First-principles data

compound; symmetry; method; formation energy [eV per atom]
C2H8N6NiS2; P21/c; r2SCAN+rVV10; -0.1
PdCuSn4; I4/mcm; r²SCAN; 0.0
Cu2Mo3Se4; P-1; r²SCAN; -0.5
HfRu2IrB; P4/mmm; r²SCAN; -0.7
AgPbSn2Br8; P2/m; r2SCAN+rVV10; -0.7
BaPdP2; Amm2; r2SCAN+rVV10; -0.9
K2LiOCl; P4/mmm; r²SCAN; -1.8
Ba2MgMo4O10(SeO3)4; P1; r2SCAN+U; -1.8